mBEEF predicts that Zr₂MoAg [P4/mmm, #123] has a volume per atom of 19.2 Å³/atom. r2SCAN+rVV10 predicts that V3S2 [I4/mmm] (at 1.5 GPa) has a volume per atom of 14.2 Å³/atom. HSE06 hybrid DFT gives RePt₃ [I4/mmm, #139] a volume per atom of 14.8 Å³/atom. HSE06 hybrid DFT gives V₂Mo₃ [R3̄m, #166] a volume per atom of 14.4 Å³/atom.